Computed values

Q: What does r2SCAN give for TaCu3Se3S (R3m) (at 600 K)?
A: The κL along a is 2.4 W m⁻¹ K⁻¹, the b-axis lattice thermal conductivity is 2.4 W m⁻¹ K⁻¹ and the c-axis phonon thermal conductivity kph is 2.2 W m⁻¹ K⁻¹.

Q: What does r2SCAN+rVV10 give for Al2SnTe (I-42d) (at 300 K)?
A: The κL along a is 19 W m⁻¹ K⁻¹, the b-axis lattice thermal conductivity is 19 W m⁻¹ K⁻¹ and the c-axis phonon thermal conductivity kph is 17 W m⁻¹ K⁻¹.

Q: What does r2SCAN+rVV10 give for ordered Ba0.5Sr0.5S (R-3m) (at 300 K)?
A: The lattice thermal conductivity is 6.0 W m⁻¹ K⁻¹, the isotopically pure lattice thermal conductivity is 6.1 W m⁻¹ K⁻¹, the lattice thermal conductivity at a crystallite size of 100 nm is 3.6 W m⁻¹ K⁻¹, the lattice thermal diffusivity αL is 4.6 mm²/s, the constant-volume heat capacity is 1.32 MJ/(m³ K) and the anharmonic phonon linewidth as a percentage of phonon frequency (weighted by heat capacity) is 1.6.

Task: estimate the r2SCAN+U result for low-temperature TiNaSi2O6 pyroxene (at 300 K).
Answer: lattice thermal conductivity 5.8 W m⁻¹ K⁻¹, isotopically pure lattice thermal conductivity 5.8 W m⁻¹ K⁻¹, lattice thermal conductivity at a crystallite size of 100 nm 4.4 W m⁻¹ K⁻¹, lattice thermal diffusivity αL 2.3 mm²/s, constant-volume heat capacity 2.51 MJ/(m³ K) and anharmonic phonon linewidth as a percentage of phonon frequency (weighted by heat capacity) 1.7

Q: What does r2SCAN give for GaPtCa2O6 (P21/c) (at 300 K) (remark: metallic, and in good metals electrons carry most of the heat; the lattice part leaves out scattering by electrons, so may be too high)?
A: The κL along a is 6.1 W m⁻¹ K⁻¹, the b-axis lattice thermal conductivity is 6.2 W m⁻¹ K⁻¹ and the c-axis phonon thermal conductivity kph is 6.7 W m⁻¹ K⁻¹.

Q: What does r2SCAN give for SnGe2Si (I-42d) (at 600 K)?
A: The lattice thermal conductivity is 13 W m⁻¹ K⁻¹, the isotopically pure lattice thermal conductivity is 14 W m⁻¹ K⁻¹, the lattice thermal conductivity at a crystallite size of 100 nm is 5.6 W m⁻¹ K⁻¹, the lattice thermal diffusivity αL is 8.2 mm²/s, the constant-volume heat capacity is 1.64 MJ/(m³ K) and the anharmonic phonon linewidth as a percentage of phonon frequency (weighted by heat capacity) is 0.67.

Q: What does r2SCAN give for AlBeNa4Si4O12Cl (I-4) (at 300 K)?
A: The lattice thermal conductivity is 3.3 W m⁻¹ K⁻¹, the isotopically pure lattice thermal conductivity is 3.3 W m⁻¹ K⁻¹, the lattice thermal conductivity at a crystallite size of 100 nm is 2.4 W m⁻¹ K⁻¹, the lattice thermal diffusivity αL is 1.7 mm²/s, the constant-volume heat capacity is 1.95 MJ/(m³ K) and the anharmonic phonon linewidth as a percentage of phonon frequency (weighted by heat capacity) is 2.4.

Task: estimate the r2SCAN+rVV10 result for Mn8CaS16 (P-3m1) (at 600 K) (remark: metallic, and in good metals electrons carry most of the heat; the lattice part leaves out scattering by electrons, so may be too high).
Answer: lattice thermal conductivity 3.4 W m⁻¹ K⁻¹, isotopically pure lattice thermal conductivity 3.5 W m⁻¹ K⁻¹, lattice thermal conductivity at a crystallite size of 100 nm 2.9 W m⁻¹ K⁻¹, lattice thermal diffusivity αL 1.6 mm²/s, constant-volume heat capacity 2.09 MJ/(m³ K) and anharmonic phonon linewidth as a percentage of phonon frequency (weighted by heat capacity) 2.3